1. clean GaN(10-10), neutral Y atom on Ga's site, 1.32 nm² cell: r2SCAN+rVV10 average Y-host bond distance d$_{avg}$ (surface atomic layer) 2.17 Å, average bond length between Y in the second atomic layer and its host neighbors 2.20 Å, average bond distance ⟨r⟩ to the surrounding host atoms for Y in the third atomic plane 2.37 Å, mean length of the Y atom's bonds to the host (in the fourth atomic layer) 2.19 Å, mean Y-host bond distance (Y in the 6th atomic layer) 2.18 Å